Calculated properties

r²SCAN+D3(BJ) predicts that Pb2CaI6 (space group P3m1) (+0.75% biaxial strain in the (0001) plane) has an effective mass of electrons of 0.38 m_e.

DFT (PBE) gives the magnesium zinc oxide MgZn5O6 (space group Cm) ((001) plane strained biaxially by -1.6%) an effective mass of electrons of 0.19 m_e.

PBE+U gives Sr2HfTiO6 (space group P4/mmm) (+1% uniaxial strain along [100]) an effective mass of electrons of 0.65 m_e.

AM05 gives ordered Na0.5Li0.5LuO2 (space group I-4m2) an effective mass of electrons of 0.39 m_e.

GLLB-SC gives ordered ZrS1.5Se0.5 (space group P3m1) an effective mass of electrons of 0.66 m_e.

r2SCAN meta-GGA gives cubic Si3N4 ((001) plane strained biaxially by -1.5%) an effective mass of electrons of 0.38 m_e. In experiments on Si3N4 (amorphous), the electron mass is 0.5 m_e (film, approximate value).

revTPSS gives ordered CdS0.6Se0.4 (space group R3m) ((0001) plane strained biaxially by +3%) an effective mass of electrons of 0.10 m_e.

DFT (PBEsol) gives ordered Cd0.4Zn0.6S (space group R3m) ((0001) plane strained biaxially by +3.6%) an effective mass of electrons of 0.14 m_e.